Computed values

| formula | symmetry | system | functional | remark | result |
|---|---|---|---|---|---|
| Sr10AgO2(PO4)6 | P-3 | - | DFT-r2SCAN | - | density 4.31 g/cm³; energy above competing phases 18 meV/atom; cohesive energy 5.68 eV/atom |
| NaCaSb | P6̄2m | (101̄1) facet | r2SCAN+rVV10 | about 0.9 eV more on a face of like energy | semilocal electron affinity 1.53 eV; semilocal ionisation energy 2.84 eV |